Calculated properties

* MoAl$_{5}$ [#167]: HSE06 near-Fermi-level density of states (DOS, window half-width ≈ 0.4 eV) 0.213 states/eV per atom
* ZrTi$_{2}$C$_{3}$ [#139], (100)-oriented surface, 9.4 Å thick film: HSE06 calculated bandgap 0.00 eV
* KSn$_{2}$Se$_{2}$S$_{2}$ [#1]: HSE06 ΔE$_{mix}$ vs. Cm KSn$_{2}$Se$_{4}$ and Cm KSn$_{2}$S$_{4}$ 3.59 meV per atom
* Fe$_{3}$Co$_{6}$Ni$_{2}$Pd$_{4}$ [#8]: PBEsol near-Fermi-level density of states (DOS, window half-width ≈ 0.4 eV) 1.183 states/eV per atom, spin polarization near the Fermi level -61.70 %, maximum site-projected spin moment 2.642 Bohr magnetons, ΔE$_{mix}$ vs. R3m FeCo$_{2}$Ni$_{2}$ and R3m FeCo$_{2}$Pd$_{2}$ 13.51 meV per atom
* YbRu$_{2}$Ge$_{2}$ [#139], (100)-oriented surface, 6.3 Å thick film: LDA (remark: doubtful: it includes the strain energy of another functional's geometry) surface formation energy 2.06 J m-2
* La3GaO [C2/m]: HISS calculated bandgap 0.00 eV
* SnSi4C5 [Cm], N substituting for C (site 2 of 5), 1 in 15: r²SCAN a-axis length 10.53 Å, lattice parameter b 3.161 Å, unit cell dimension c 7.763 Å, average nearest-neighbor distance at the 4-coordinate dopant site 1.991 Å, ΔV/V (per-atom volumes) -0.627 %
* KIrS$_{2}$ [#160], (11$\bar{2}$0)-oriented surface, 12.9 Å thick film: SevenNet-l3i5 (machine-learned potential) surface formation energy 0.57 J m-2
* TaPd [#129], Lu substituting for Pd ($\mathrm{Lu_{Pd}}$), 1 of 16 replaced: PET-OMat-S (machine-learned potential) substitutional energy 1.63 eV
* L12 NbIr$_{3}$, Cr substituting for Ir ($\mathrm{Cr_{Ir}}$), 1 of 24 replaced: r²SCAN a-axis length 3.899 Å, average nearest-neighbor distance at the 12-coordinate dopant site 2.756 Å, ΔV/V (per-atom volumes) -0.026 %
* Ba$_{2}$NiSbO$_{6}$ [#139], Sr substituting for Ba ($\mathrm{Sr_{Ba}}$), 1 of 6 replaced: SG4 (remark: doubtful: the average over energy may be far from the value at the Fermi level itself, and can even change the other way) near-Fermi-level density of states (DOS, window half-width ≈ 0.4 eV) 0.382 states/eV per atom
* Sc4Pt2CuZn [R-3m]: PBEsol compression modulus 122 GPa
* Sr$_{2}$MgAu$_{3}$Al$_{4}$ [#21], Pb substituting for Al ($\mathrm{Pb_{Al}}$) (site 1 of 3), 1 of 12 replaced: PBEsol near-Fermi-level density of states (DOS, window half-width ≈ 0.4 eV) 0.479 states/eV per atom
* hexagonal LaH$_{3}$O$_{3}$, (0001)-oriented surface, 7.6 Å thick film: r²SCAN+D3(BJ)+SOC calculated lowest direct band-gap energy E$_{dir}$ 4.879 eV
* Pd6NiAg [P4/mmm]: HSE06 near-Fermi-level density of states (DOS, window half-width ≈ 0.4 eV) 0.462 states/eV per atom, spin polarization near the Fermi level -51.54 %, maximum site-projected spin moment 1.457 Bohr magnetons
* chalcopyrite ZnGeAs2 [I-42d], Nb substituting for Ge, 1 in 10: HSE06 substitutional energy 0.83 eV